Compound, Symmetry, Theory, Result
Pd₂PtSn₄, C2/m, r2SCAN, calculated electronic band gap 0.0 eV
BiIn₂LaO₆, Pmn2₁, PBEsol, energy at which optical absorption first reaches 10 per micrometre 3.308 eV; R(589 nm) 19.61 %; index of refraction at 589 nm 2.590; 589 nm extinction coefficient 0.000; index of refraction at 193 nm 1.997; 193 nm extinction coefficient 1.437